Compound, Space group, Case, Functional, Result
wurtzite AlN, P63mc, Ta on Al's site, HSE, "Ta–N nearest-neighbour bond length for charge -1 2.06 angstrom; Ta off-site displacement, q = -1 0.26 angstrom"
Al7BN8, "Cm, No. 8", "tantalum substituting for boron, alloy with an ordered atomic arrangement", DD-RSH-CAM, "Ta–N nearest-neighbour bond length for charge +2 1.94 angstrom; Ta off-site displacement, q = +2 0.15 angstrom; Ta–N nearest-neighbour bond length for charge +1 1.98 angstrom; Ta off-site displacement, q = +1 0.29 angstrom; Ta–N nearest-neighbour bond length for charge 0 2.08 angstrom; Ta off-site displacement, q = 0 0.36 angstrom"
Al7GaN8, "Cm, No. 8", "tantalum substituting for gallium, alloy with an ordered atomic arrangement", r²SCAN, "Ta–N nearest-neighbour bond length for charge -1 1.95 angstrom; Ta off-site displacement, q = -1 0.30 angstrom"
α-Si3N4, P31c, "Ta on Si's site, on the 6c site with 4 N neighbours at a mean 1.74 Å", r²SCAN, "Ta–N nearest-neighbour bond length for charge -3 2.01 angstrom; Ta off-site displacement, q = -3 0.38 angstrom; Ta–N nearest-neighbour bond length for charge -4 1.98 angstrom; Ta off-site displacement, q = -4 0.69 angstrom"